Benchmark for CuSiO3·H2O (R-3)

Lattice constant a. Calculations give 14.63 Å with AM05, 14.57 Å with PBEsol, 14.59 Å with r²SCAN+U, 14.54 Å with r²SCAN+D4, 14.63 Å with vdW-DF3-opt2, 14.62 Å with PBE0, 14.65 Å with LAK, 14.55 Å with r²SCANh, 14.57 Å with r²SCAN, 14.38 Å with LDA, 14.63 Å with HSE06, 14.52 Å with r²SCAN0, 14.77 Å with PBE and 14.55 Å with SCAN. In the lab it is 14.61 Å (dioptase (phenacite type), 298 K, X-ray diffraction), 14.566 Å (dioptase, single crystal, X-ray diffraction) and 14.66 Å (dioptase).